Compound	Symmetry	Functional	Work function [eV]
CaHf₂N₃(010) surface	Pnma, no. 62	DFT-r2SCAN	1.84
PrPdIn₅(113) surface	P4/mmm, no. 123	DFT-r2SCAN	3.91